Calculations on Sn4Sb3 in R-3m, No. 166 (pair: Sb Sn) with PET-MAD, in a cluster expansion on structures that the potential relaxed and DFT didn't yield an ordering energy by a learned potential's cluster expansion of 59 meV per atom.